First-principles data

compound; space group; theory; HSE06 Raman shift of the most intense line above 50 cm⁻¹ [cm⁻¹]; HSE06 Raman efficiency of the most intense line above 50 cm⁻¹ [10⁻⁹ per cm and steradian]; total Raman dS/dΩ (HSE06, non-LO modes with ω > 50 cm⁻¹) [10⁻⁹ per cm and steradian]; fraction of the total integrated Raman intensity in the strongest peak (HSE06) [%]; maximum phonon frequency ω_max at Γ (HSE06, no NAC) [cm⁻¹]
Ag2GaBSe4; #82; hybrid DFT (HSE06); 181; 1612.3; 4368.9; 37; 562